PBEsol on HSE06 geometries predicts that the H_i-Sc_Hf complex in m-HfO2 (charge +1, spin 1/2, about C1 symmetry, nucleus: Hf with 7 O at 2.05 to 2.21 Å, 2.19 Å from the atom with the most spin) has an atomic spin population (Voronoi partitioning) of -0.009 electrons.

harmonic transition-state theory on RPBE//rev-vdW-DF2 gives the surface reaction HCHO_ads → CH2_ads + O_ads on Mo(110) with 4.5 × 10¹⁴ cm⁻² of preadsorbed N(CH3)2 (1.12 nm² cell) (remark: the layer rearranges into a higher form than its reference, and a lower one may exist) a lg(k_fwd/s⁻¹) at 200 °C of 5.3, a lg(k_fwd/s⁻¹) at 300 °C of 6.7, a lg(k_fwd/s⁻¹) at 400 °C of 7.7 and a log10 of the reverse reaction rate per site in s⁻¹ at unit coverages and 300 °C of -6.8.

r²SCAN+rVV10 predicts that a freestanding (211)-oriented antipolar Pbca ZrO2 thin film with a thickness of 5 cation layers (indexed on a 10.1 × 5.3 × 5.1 Å cell, with 3 HF taken up on each face per 91 Å² cell) (remark: not checked against measurements) has an interlayer spacing between cation layers 1 and 2 (numbered from the surface, averaged over both faces) of 2.963 Å and an interlayer spacing between cation layers 2 and 3 (numbered from the surface, averaged over both faces) of 2.956 Å.

RPBE//rev-vdW-DF2 gives the reaction Al(CH3CH(CH2)CH3)2Cl* → Al(CH3CH(CH2)CH3)Cl* + CH3CH(CH2)CH3* on Al/Cu-terminated θ-CuAl2(101) (remark: this method puts whole depositions too far uphill) a reaction energy at infinite separation of the adsorbed species of -0.14 eV.

r²SCAN+rVV10 on rescaled r²SCAN geometries predicts that I at a vacancy trap on the C sublattice of TaC (Fm-3m, No. 225) (remark: not checked against measurements; the small cell strains the interstitial, raising its energy; the small cell strains the trapped impurity, raising its energy) has a common logarithm of the vacancy content per matrix atom that puts half of the I in I–vacancy complexes at 100 °C of -72.7, a common logarithm of the vacancy content per matrix atom that puts half of the I in I–vacancy complexes at 400 °C of -40.0 and a common logarithm of the vacancy content per matrix atom that puts half of the I in I–vacancy complexes at 800 °C of -24.8.

RPBE on r²SCAN geometries gives the recoil ejection of Zn from the surface of rearranged form of amorphous InGaZnO4 with OH, then modified (added HF: 3.4 per nm²) (kick along the outward normal to the Zn atom, which has 3 Zn-O and 1 Zn-F bonds to the surface and lies 1.29 Å below the highest atom, 1.16 nm² cell at 0 K) (remark: not checked against measurements; a learned potential made the glass) an energy to remove a neutral Zn atom to infinity without relaxation of 6.85 eV.

transition-state theory on r²SCAN+rVV10 gives the reaction GeH4(g) + NH2* → NH(GeH3)* + H2(g) (exchange with a surface group; the two bonds swap partners) at a surface Al atom on AlN(0001) with co-adsorbed H on surrounding sites (H on three top atoms in four, a neighbouring Al bears H, 1.00 nm² cell) (remark: not checked against measurements; a higher saddle may lie on the way; a lower path may exist; the surface rearranged as it relaxed) a log10(rate/s⁻¹) per free site from the gas at 1 Torr, 1100 °C of -6.0, a log10(rate/s⁻¹) per free site from the gas at 1 Torr, 1350 °C of -4.5, a log10(rate/s⁻¹) per free site from the gas at 1 Torr, 1600 °C of -3.3, a log10(k/s⁻¹) from the adsorbed state at 1100 °C of -0.1, a log10(k/s⁻¹) from the adsorbed state at 1350 °C of 1.8 and a log10(k/s⁻¹) from the adsorbed state at 1600 °C of 3.2.

r²SCAN ΔSCF gives the v_Si-S_C complex in 4H-SiC (4H polytype, charge -2, on the Si site with 4 C at 1.88 to 1.89 Å and the C site with 4 Si at 1.88 to 1.90 Å, atom: Si with 3 C at 1.84 to 1.87 Å and 1 S at 2.19 Å, 2.2 Å from the defect) (remark: such values missed their lab check; the frozen core may make Si's shifts 10 to 20% too large) a silicon 2p core-electron binding energy minus its value at the same site in the defect-free lattice of -0.36 eV, a Si 2p core-level binding energy shift relative to the average over Si sites in the perfect crystal of -0.34 eV, an initial-state contribution to the Si 2p core-level shift relative to the same site in the perfect crystal of -0.22 eV and a core-hole screening component of the silicon 2p XPS chemical shift vs. the same crystallographic site in the defect-free crystal of -0.14 eV.

r²SCAN+rVV10 predicts that an adsorbed Re5 cluster on an α-cristobalite SiO2(101) slab with areal densities of 2.4 nm⁻² for OSi(CH3)3 and 2.4 nm⁻² for OH (unreacted with the surface) (remark: this method missed its lab check; may include a change of the surface itself; an atom lies within the surface; a lower flat form between the capping groups may have been missed; rests on an intact structure that is metastable against reacting with the surface; the flat form may be barely stable, or a saddle; the flat form isn't level) has a ΔE(upright or heaped − flat-lying) of -3.22 eV.

r²SCAN+rVV10 predicts that supported Ta_5 on the bare CoSi2(111) surface terminated by the Si-Co-Si trilayer (lowest heaped or upright form) has a minimum Ta-Ta interatomic distance in the cluster of 2.64 Å, a shortest bond length to surface Si of 2.49 Å, an overall charge state of the cluster from Bader charge analysis of 2.96 e, a Hirshfeld-partitioned net spin moment on the supported cluster of 0.1 Bohr magnetons and a cluster–support adhesion energy, E_adh (gas-phase cluster fixed in the adsorbed geometry as reference, positive for binding) of 18.36 eV.

r²SCAN gives a Zn atom (bonded to 3 O and 1 H; to 3 O without the defect; 1.70 Å from the defect) at an O vacancy with one H 2.2 Å away (charge -1; as H on metal; the missing O was bonded to 4 Zn; the metals nearest to the vacant site are Zn at 1.6 Å, Zn at 1.6 Å, Zn at 1.9 Å, Zn at 2.3 Å and Zn at 3.4 Å) in amorphous In-Zn mixed oxide with a molar In-to-Zn ratio of 1:5 (remark: not checked against measurements; a learned potential made the glass; it may ionize in a larger cell; metals trap two of the electrons, and in HSE06 such forms are almost never as stable as charge +1; without the cell's charged background, about 0.2 eV higher per unit of positive charge; with the core hole its sign may differ) a ΔEB(Zn 1s, initial state) with respect to the pristine-film Zn average of 0.67 eV and a defect-induced initial-state shift in the Zn 1s binding energy of the same atom of -0.40 eV.

r²SCAN predicts that rhodium diffusing by the vacancy mechanism in Ag (Fm-3m, No. 225) (on Ag's site, paired with a vacancy of Ag) (remark: this method missed its lab check on differences between solutes) has a diffusion activation energy at the equilibrium vacancy concentration of 2.10 eV and an activation energy of diffusion at a fixed vacancy concentration of 1.26 eV.

PBE0-D3(BJ)//ωB97X-D3(BJ) predicts that the homogeneous gas-phase step Cu(Me-amd) + NH2 ⟶ Cu(CH3NC(CH2)NCH3) + NH3, with Me-amd = N,N'-dimethylacetamidinate (Me-amd: N,N'-dimethylacetamidinate) (remark: the same calculation in ωB97M-V missed its lab check on transition metals' reaction enthalpies) has a ΔH_rxn at 298 K of -46.1 kJ mol⁻¹.

TASK predicts that near-interfacial V_O in an amorphous HfO2/In2O3 bilayer, both layers amorphous (3.7 Å into the amorphous In2O3 from interface 1, at a site bonded to 3 In) (remark: one site in one model; the glass itself may hold the carrier; a lower structure may be missing; the same calculation in HSE06 missed its lab check) has a (+2/0) charge transition level above the VBM of amorphous In2O3 of 1.33 eV.

r²SCAN molecular dynamics gives the recoil ejection of WO from the surface of O/W(110) at a coverage of 3.5 atoms/nm² (kick along the outward normal to the group WO as a whole with ligands that it shared with its neighbours, which has 10 W-W and 2 O-W bonds to the surface and whose W lies 1.15 Å below the highest atom, 0.85 nm² cell at 0 K, one trajectory after a recoil of 11.77 eV) a θ_exit (from the surface normal, as the W comes clear) of 42 deg, an in-plane kinetic energy of W on leaving the surface of 0.20 eV, a total kinetic energy of the slab atoms at the moment the W comes clear of 0.90 eV and a maximum atomic displacement in the slab as the W atom clears the surface of 0.43 Å.

PBEsol on rescaled r²SCAN geometries predicts that interstitial helium (He_i) diffusion in ScAl (Pm-3m, No. 221) (remark: not checked against measurements) has a migration barrier for 3D diffusion without ZPE correction of 0.38 eV and an energy barrier to diffusion in 3D with zero-point vibrational energy from r2SCAN of 0.36 eV.

HSE06 predicts that a N_O center in ZrSiO4 (I41/amd, No. 141) (charge +2, spin 1/2, about C1 symmetry, nucleus: O with 1 Si at 1.60 Å and 2 Zr at 2.15 to 2.35 Å, 2.5 Å from the atom with the most spin) (remark: a lower, rearranged state exists) has a smallest-magnitude principal value of the ¹⁷O hyperfine tensor of 2.23 MHz, an intermediate-magnitude principal value of the ¹⁷O hyperfine tensor of 2.57 MHz, an oxygen-17 hyperfine interaction tensor eigenvalue farthest from zero of -22.4 MHz and a core correction A1c to the ¹⁷O Fermi-contact hyperfine coupling of 6.75 MHz.

HSE06 gives near-interfacial V_O in an amorphous ZrO2/Al2O3 bilayer, both layers amorphous (4.1 Å into the amorphous Al2O3 from interface 1, at a site bonded to 3 Al) (remark: one site in one model; includes a wider rearrangement of the stack; not converged with the cell's size; this method missed its lab check; includes rebonding) a charge transition level above the a-ZrO2 VBM for 0 → +1, at the fixed geometry of the initial charge state of 2.32 eV, a relaxation energy after the vertical transition from charge 0 to +1 of 2.01 eV and a ΔQ (+1/0) of 7.8 amu^½ Å.

HSE06 on r²SCAN geometries gives an O atom (neighbours Ga at 1.82 Å (which has 3 O), Zn at 1.90 Å (4 O), Zn at 1.98 Å (5 O); 5.04 Å from the defect) at an O vacancy (charge +1; the missing O was bonded to 2 Ga and 1 Zn; nearest metals Ga at 1.9 Å, Zn at 2.3 Å, Ga at 2.4 Å, Zn at 3.1 Å and Ga at 3.5 Å) in amorphous 1:1:2 indium-gallium-zinc oxide (remark: a learned potential made the glass; this form is never the stable one in HSE06) a s-orbital spin population in the atom's PAW sphere of 0.006 electrons and an atomic p spin population (PAW sphere) of 0.049 electrons.

r²SCAN + transition-state theory predicts that H interstitial in amorphous In-Al-Zn-O (In:Al:Zn = 3:1:2) (154-atom sample no. 2) (remark: a learned potential made the glass; the activation energy is too high, to judge by measurements on In-Ga-Zn oxides) has an Ea(D) of the defect (q = +1, 100–400 °C) of 1.27 eV and a log10 D0 (cm²/s), q = +1, 100–400 °C of -1.4.

r²SCAN+rVV10 predicts that the band of the antisymmetric Ga-N stretch of N bonded to three Ga and Mo (the highest in wavenumber of 3 such; one mode per cell) at the reacting site after the step MoO2Cl2 → MoO2Cl* + Cl* on uncovered GaN(10-10) (1.0 nm² cell) (remark: the product may have lower forms) has a mean length of the bonds involved in the stretch of 1.990 Å and a Cartesian force constant of the bonded pair projected onto the bond axis of 6.2 eV/Å².

r²SCAN on r²SCAN+rVV10 geometries predicts that a Si atom (in Cl5Si2; bonded to 2 Cl and Si, and to O of the surface) of the adsorbed product of the step O-H* + Si2Cl6 → O-Si(SiCl3)Cl2* + HCl (SiCl3 = trichlorosilyl) on hydroxylated rutile SnO2(110) with 4.7 terminal and 4.7 bridging OH per nm² (coverage 0.78 per nm²) (remark: the product may have lower forms) has a ground-state partial charge on Si from Bader analysis of 2.42 e, a Si Bader charge (core-hole state, incl. hole charge) of 1.68 e and an extra electrons in the adsorbate's Bader volumes with the core hole relative to the ground state (overestimate of charge transfer) of 0.26.

PW6B95-D3(BJ)//ωB97X-D3(BJ) predicts that the reactant complex of the gas-phase oxidative addition Ir(hfac)(CO) + H2O → IrH(hfac)(OH)(CO) (singlet; hfac: hexafluoroacetylacetonate) (remark: not checked against measurements) has a relative enthalpy at 298 K (vs. separated reactants) of -135.2 kJ mol⁻¹.

r²SCAN predicts that an In atom (with a share of the trapped electrons; neighbours O at 2.17, 2.18, 2.19 and 2.30 Å; nearest metal In at 2.87 Å; 2.07 Å from the defect) at an O vacancy holding one H (charge -1; as H on metal; the missing O was bonded to 4 In; nearest metals In at 2.0 Å, In at 2.1 Å, In at 2.3 Å, In at 2.4 Å and In at 3.8 Å) in amorphous In-Ga mixed oxide with a molar In-to-Ga ratio of 1:1 (remark: such values missed their lab check, which had only other elements; a learned potential made the glass; it may ionize in a larger cell; metals trap two of the electrons, and in HSE06 such forms are almost never as stable as charge +1) has a nuclear quadrupole interaction constant C_Q(¹¹⁵In) of 345 MHz and an EFG tensor asymmetry of 0.57.